When Li8Se3S (Pm-3m) is calculated with WC, the hole mass (harmonic mean over directions) is 0.605 m_e, the shear modulus (Hill average) is 26.46 GPa, the Young's modulus (Hill average) is 63.51 GPa, the highest zone-centre vibration of the computed cell is 508.0 cm⁻¹, the energy of mixing from Li2S and Li2Se in the Fm-3m structure is 4.227 meV/atom and the Poisson's ratio (Hill average) is 0.200.
When a (110)-oriented surface of zinc blende NbN (10.1 Å film) is calculated with r2SCAN, the density of states within about 0.2 eV of the Fermi level is 0.536 states/eV per atom.
When ordered MgS0.5Se0.5 (R-3m, #166) is calculated with PBEsol, the volume is 18.8 Å³ per atom.
When the (001) surface of diamond cubic Si (Fd-3m) (10.9 Å film, hydrogen-capped) is calculated with PBE, the electron affinity is 3.82 eV.
We ran SevenNet-l3i5 (machine-learned potential) on a free-standing 2D crystal of PbTaPCl (P3m1, #156) (1 layer) (remark: doubtful: it includes the strain energy of another functional's geometry) and found that its energy of formation is -0.61 eV per atom.
When a (11-20)-oriented surface of AlGa2PAs2 (P3m1, #156) (7.9 Å film) is calculated with PBEsol+D3, the electron affinity is 4.11 eV.
We ran PBEsol on a (11-20) film of AgCd (about 8 Å thick, with Au for the outermost Ag) and found that its density of states within about 0.2 eV of the Fermi level is 0.392 states/eV per atom.
We ran HSE03 on a neutral N vacancy (V_N) (site 7 of 8) in Al3B5N8 (Cm, #8) (32-atom cell) (remark: doubtful: the moment doesn't fit the electron count, so bands are partly filled on this k-mesh) and found that its calculated widest gap near the Fermi level is 1.430 eV, its calculated gap between filled and empty levels is 0.000 eV, its net spin moment of the cell is 0.551 μB and its largest spin moment on one atom is 0.079 μB.